DFT results

Within vdW-DF-C09, the neutral Al self-interstitial (Al$_{\mathrm{i}}$) in ordered In$_{0.2}$Al$_{0.8}$Sb (I-4m2) (vs. pure elements, 30 atoms/cell) (remark: doubtful: it includes the strain energy of another functional's geometry) is found to have an E$_{form}$ of 2.2 eV.